Simulation summary

CaScNi₂Al₄ [Amm2, orthorhombic] / r2SCAN meta-GGA / mean net atomic charge of Ca from Bader analysis 1.30 e / mean net atomic charge of Sc from Bader analysis 1.53 e / mean net atomic charge of Ni from Bader analysis -3.10 e / mean net atomic charge of Al from Bader analysis 0.84 e
La₃Au₂In₉ [Immm, orthorhombic] / r2SCAN meta-GGA / mean net atomic charge of La from Bader analysis 1.40 e / mean net atomic charge of Au from Bader analysis -1.09 e / mean net atomic charge of In from Bader analysis -0.22 e
C₁₀H₄Br₄N₂ [P1̄, triclinic] / r²SCAN+rVV10 / 2p-projected electron count per C site in the occupied bands 2.6 / mean energy of the filled carbon 2p states measured from the valence band edge -4.93 eV / 1s-projected electron count per H site in the occupied bands 0.7 / mean energy of the filled hydrogen 1s states measured from the valence band edge -5.60 eV / 2p-projected electron count per N site in the occupied bands 3.6 / mean energy of the filled nitrogen 2p states measured from the valence band edge -3.46 eV
Zn₂TeS [Cm, monoclinic] / r2SCAN meta-GGA / 3p-projected electron count per S site in the occupied bands 5.2 / mean energy of the filled sulfur 3p states measured from the valence band edge -3.43 eV